First-principles data

At the r2SCAN+rVV10 level, GeBiSbSe4 (Pm) (67% unlike-species pairs, Pm ordering) shows a formation energy from the elements of -0.28 eV per atom.
According to rMS-RPBEl, RbAgSiH6 (P312) has a formation energy from the elements of 0.16 eV per atom.
According to PET-MAD-S 1.6+D3(BJ) (machine-learned potential), GeF4 (C2/c) has a formation energy from the elements of -2.54 eV per atom.
At the vdW-DF level, In5AlSb6 (Pm) (remark: doubtful: it includes the strain energy of another functional's geometry) shows a formation energy from the elements of -0.12 eV per atom.
At the LAK level, PdSi2 (C2/m) (remark: doubtful: it includes the strain energy of another functional's geometry) shows a formation energy from the elements of 0.09 eV per atom.
According to r2SCAN+SOC, Lu5BiSe4 (Immm) (remark: doubtful: it includes the strain energy of another functional's geometry) has a formation energy from the elements of -1.56 eV per atom.
According to rev-vdW-DF2, VPtSe3Te (Pm) has a formation energy from the elements of -0.46 eV per atom.
At the TM level, LiSbO2 (P21/m) (remark: doubtful: it includes the strain energy of another functional's geometry) shows a formation energy from the elements of -1.69 eV per atom.
According to rev-vdW-DF2, HgSnS (Cmcm) has a formation energy from the elements of -0.33 eV per atom.
According to MS2, CaLa2ZrO6 (R-3) has a formation energy from the elements of -3.53 eV per atom.
At the RPA@r2SCAN level, YSc2GaC (P4/mmm) shows a formation energy from the elements of -0.69 eV per atom.
At the r2SCAN+SOC level, In3AlN2As2 (P3m1) shows a formation energy from the elements of -0.06 eV per atom.